With DFT-r2SCAN, we obtain for NbBiCa2O6 (I4/m, tetragonal) (lattice fixed to that of Sr2BiNbO6) a hole mass (harmonic mean over directions) of 0.473 m_e. Calculations on KAsF6 (R-3, rhombohedral) with r2SCAN+rVV10 (remark: doubtful) yield a hole mass (harmonic mean over directions) of 8.270 m_e. With revTPSS, we obtain for HfGeO4 (P-421m, tetragonal) a hole mass (harmonic mean over directions) of 1.844 m_e. With DFT-PBE, we obtain for Mg3Zn5O8 (P3m1) a hole mass (harmonic mean over directions) of 0.855 m_e. Calculations on AlInMgO4 (Imma, orthorhombic) with DFT-PBEsol yield a hole mass (harmonic mean over directions) of 1.409 m_e. With DFT-PBE, we obtain for GeSiO4 (F-43m, cubic) (under 5 GPa pressure) (remark: doubtful) a hole mass (harmonic mean over directions) of 1.710 m_e. Calculations on Mo4SeTe7 (P3m1) with rev-vdW-DF2 yield a hole mass (harmonic mean over directions) of 1.604 m_e. Calculations on Ga3AlO6 (R3) with DFT-PBE yield a hole mass (harmonic mean over directions) of 1.545 m_e.